DFT results

CN₃TaV₃ [P4mm] by DFT (LDA) → calculated band gap 0.00 eV